Computed values

ZnMg₄Ca₅ (P4/mmm, no. 123) was studied in r2SCAN meta-GGA, where its states at the Fermi level equals 0.74 per eV per atom. Ga₂Rh₃Ba (P6/mmm, no. 191) was studied in r2SCAN meta-GGA, where its states at the Fermi level equals 0.39 per eV per atom. Hg₂RbF₈ (P-1, no. 2) was studied in r2SCAN meta-GGA, where its states at the Fermi level equals 0.36 per eV per atom. Within r2SCAN meta-GGA, Y3Pt4Al7 (C2/m) is found to have a states at the Fermi level of 0.44 per eV per atom. AlFe₂ (C2/m, no. 12) was studied in r2SCAN meta-GGA, where its states at the Fermi level equals 0.48 per eV per atom. Pt₂TmB (P6₂22, no. 180) was studied in r2SCAN meta-GGA, where its states at the Fermi level equals 0.19 per eV per atom. Ga₂Co₃Sc (P6/mmm, no. 191) was studied in r2SCAN meta-GGA, where its states at the Fermi level equals 0.60 per eV per atom. YRhIn2 (Cmcm) was studied in r2SCAN meta-GGA, where its states at the Fermi level equals 0.55 per eV per atom.